Calculated properties

Formula	Symmetry	System	Functional	Electron affinity [eV]
CaI₂	Pnnm, No. 58	(001) surface, 9.1 Å film	r2SCAN	2.15